RhSrKCl$_6$ in P$\bar{3}$1c, no. 163 was studied in r2SCAN+rVV10, where its effective hole mass parallel to the ab plane equals 8.9 m₀ and its m$_h$* along c equals 5.6 m₀. Fe3PdPt12 in P4/mmm was studied in r2SCAN, where its Fe 3d PDOS per atom integrated over occupied states equals 6.4, its DOS-weighted average of E − E$_F$ over occupied Fe 3d states equals -4.17 eV, its Pd 4d PDOS per atom integrated over occupied states equals 9.2, its DOS-weighted average of E − E$_F$ over occupied Pd 4d states equals -2.75 eV, its Pt 5d PDOS per atom integrated over occupied states equals 9.0 and its DOS-weighted average of E − E$_F$ over occupied Pt 5d states equals -3.60 eV. Tin-119 Mössbauer spectra of SnNiSe$_4$ in C2/m, no. 12 was studied in r2SCAN+rVV10, where its isomer shift (IS) at the Sn site relative to CaSnO$_3$ or SnO$_2$ equals 1.51 mm/s, its Sn Mössbauer ΔE$_Q$ equals 0.21 mm/s, its EFG V$_{zz}$ (Sn) equals -2.54 ×10²¹ V/m² and its quadrupole asymmetry parameter for tin equals 0.32. Within r2SCAN, In$_2$PdBa$_3$ in C2/c, no. 15 is found to have a density of states at the Fermi energy of 0.65 per eV per atom. Within r2SCAN, Sc$_6$SbAs$_2$Se$_3$ in C2/m, no. 12 is found to have a Re(ε) at 633 nm of 5.6 and an ε$_2$ at 633 nm of 6.7. Within r2SCAN, Ru$_5$NbTa$_4$ in P4/mmm, no. 123 is found to have a Re(ε) at 633 nm of 8.6 and an ε$_2$ at 633 nm of 23. Within r2SCAN, Zn$_3$Au$_4$Ni in P4/mmm, no. 123 is found to have a mean Ni Bader volume of 10.9 Å³, a mean Au Bader volume of 19.2 Å³ and a mean Zn Bader volume of 11.1 Å³. NaCs$_2$GeSb$_2$ in Ibam, no. 72 was studied in r2SCAN+rVV10, where its mean Cs Bader volume equals 42.9 Å³, its mean Na Bader volume equals 10.7 Å³, its mean Ge Bader volume equals 24.2 Å³ and its mean Sb Bader volume equals 51.0 Å³.